DFT results

Crystal, System, Theory, Remark, "Activation energy of the reaction from the adsorbed state, from the local Arrhenius slope at 250 °C [eV]", "lg(k/s⁻¹) for the reaction starting from the adsorbed state, 250 °C", log10(k_rev/s⁻¹) at 250 °C, log10 of the reaction probability per impingement at T = 250 °C
clean (0001) facet of Ru, "reaction Hf(NEtMe)4 → C12H31HfN4* + H* (by C-H scission; Hf(NEtMe)4 = tetrakis(ethylmethylamido)hafnium) at a full inhibitor layer of (dimethylamino)trimethylsilane (bound by SiMe3(NMe2) → SiC5H14N* + ½ H2; 1.9 per nm²), 1.57 nm² surface unit cell, gas-phase pressure of 10 Pa", transition-state theory on optB88-vdW//r²SCAN+rVV10, "not checked against measurements; an unconfirmed saddle; the inhibitors move aside, over an unknown barrier; with estimated vibrations", 0.54, 4.5, 6.3, -8.5